First-principles data

Crystal & Space group & Method & net spin moment [μ_B/atom] \\
\hline
Rb2UPuO6 & Fm-3m & r²SCAN & 0.4 \\